Simulation summary

formula; symmetry; functional; computed band gap [eV]
Li15MnPO7; P1; HSE06 hybrid DFT; 2.89
Ga5Al4SbAs8; Imm2; HSE06 hybrid DFT; 1.24
sodium zinc phosphide (NaZnP); P63/mmc; r2SCAN meta-GGA; 1.67
osmium gallium silicide (Os5Ga2Si6); I4122; TASK; 1.19
B13C3N12; P-3m1; HSE06 hybrid DFT; 1.60
titanium tungsten oxide (Ti13W2O32); C2; HSE06 hybrid DFT; 3.94
MoSn16Ge15Si31As; P1; HSE06 hybrid DFT; 0.80
CaHfTa2O8; C2/c; HSE06 hybrid DFT; 5.84
Mg22Ti6O27; R-3m; HSE06 hybrid DFT; 0.41
SrSiAs2; I-42d; HSE06+D3; 1.28
Ge2MoN4; P-6m2; r2SCAN meta-GGA; 0.99
vanadium oxide (V3O7); C2/c; HSE06 hybrid DFT; 1.68
Na2MgSnSi4O12; C2; HSE06 hybrid DFT; 5.65
BaAgHgAlS4; I-4; HSE06 hybrid DFT; 1.24
vaterite LuBO3; C2/c; HSE06 hybrid DFT; 7.42
Be3ReO3N2H; Pm; HSE06 hybrid DFT; 1.89